DFT-PBEsol gives a 2-atom Ta nanocluster on a bare rutile TiO2(110) support (most stable structure located, not reacted with the substrate) (remark: the same calculation in r2SCAN+rVV10 missed its lab check; rests on an intact structure that is metastable against reacting with the surface; depends on the slab's thickness) an energy per atom relative to the bulk metal of 1.85 eV and a binding energy per atom against free atoms (positive if bound) of 7.08 eV.
r2SCAN-D4/SMD//B3LYP-D4 predicts that the aqueous cleavage of the Ga-O bond of Ga(OH)2(H2O)-OSn(OH)3 (a cluster model of an oxide of In, Ga, Zn or Sn, such as IGZO or ITO) by water (3 extra explicit H2O, pure water, hydrolysis reaction) (remark: this method missed its lab check; the metal has fewer neighbors than in many solids, so may react far more easily than its film; the metal may hold too few waters; ωB97M-V's barriers on metals are below measured ones; forms with a further bridge, which can be much lower, were left out) has a Gibbs energy barrier at 25 °C (largest rise from the reactants or any minimum reached first) of 32.6 kJ/mol and a log10 of the Eyring rate per bond in s⁻¹ (25 °C, in pure water) of 7.1.
DFT-r2SCAN predicts that a Ga atom (bonded to 4 O; 3.14 Å from the defect) at interstitial H (charge +1; as a hydroxyl; nearest metals Ga at 2.4 Å, Zn at 2.4 Å, Ga at 2.6 Å, Ga at 3.1 Å and Ga at 3.3 Å) in amorphous Ga-Zn oxide (Ga:Zn = 2:1) (remark: not checked against measurements; a learned potential made the glass; without the cell's charged background, about 0.2 eV higher per unit of positive charge; with the core hole its sign may differ) has an initial-state Ga 1s binding-energy shift (relative to its element's mean in the defect-free film) of 0.29 eV and an initial-state Ga 1s binding-energy shift (relative to the same atom without the defect) of 0.13 eV.
LAK ΔSCF on r2SCAN geometries gives a Zn atom (with a share of the trapped electrons; neighbours O at 1.92 and 2.05 Å; H at 1.81 Å; nearest metal In at 2.54 Å; 1.25 Å from the defect) at an O vacancy with one H 2.5 Å away (charge -1; as H on metal; the missing O was bonded to 1 In and 2 Zn; the metals nearest to the vacant site are Zn at 1.2 Å, In at 1.9 Å, Zn at 2.8 Å, Ga at 3.1 Å and Ga at 3.4 Å) in reduced-density amorphous InGaZnO4 (ρ = 5.24 g cm⁻³) (remark: not checked against measurements; a learned potential made the glass; metals trap two of the electrons, and in HSE06 such forms are almost never as stable as charge +1; without the cell's charged background, about 0.2 eV higher per unit of positive charge) a core-level Zn 2p binding-energy shift (relative to its element's mean in the defect-free film) of 0.19 eV.
LAK on r2SCAN geometries gives an O atom (bonded to 2 Ga; to 3 Ga without the defect; 2.95 Å from the defect) at an O vacancy (charge 0; the missing O was bonded to 1 In and 2 Ga; nearest metals Ga at 1.4 Å, In at 1.7 Å, Ga at 2.6 Å, Ga at 3.5 Å and Ga at 3.5 Å) in amorphous In-Ga oxide (In:Ga = 1:5) (remark: such values missed their lab check; a learned potential made the glass; includes a lasting rearrangement of the glass) a quadrupole coupling C_Q of ¹⁷O of -5.85 MHz.
DFT-r2SCAN predicts that C-doped monoclinic Hf0.5Zr0.5O2 (P21/c) with C on 3.12% of anion sites and charge-compensating vacancies on 3.12% of O sites (zero stress, one Hf16Zr16C2O60 special quasirandom structure (SQS)) (remark: not checked against measurements) has a mean optical permittivity of 4.93.
DFT-r2SCAN gives Zn2SnO4 (P4122) with Ce/(Ce+Zn) = 3.12% (7.7×10²⁰ cm⁻³) (periodically repeated neutral dopants, site with 4 O neighbors, r2SCAN lattice constants of the pristine host, no SOC) (remark: the same calculation in HSE06 missed its lab check; the relaxation didn't fully converge) an optical effective mass of the electrons of 0.407 m_e and a unscreened plasma energy of 1.62 eV.
HISS gives vanadium on the Zn site in wurtzite ZnO (P63mc, hexagonal) (N↑ − N↓ equivalent to 0 μB at q = +3 and 1 μB at q = +2) (remark: this method missed its lab check) a transition level above valence band (+3/+2) of 0.72 eV and a transition level below conduction band (+3/+2) of 2.74 eV.